At the r2SCAN with HSE06 band edges level, a F_O center in ordered Sn0.875Ge0.125O2 [#71] (8l site at (0, 0.19, 0.38), under the defect's most favorable growth conditions) shows a defect formation energy at mid-gap of -1.03 eV.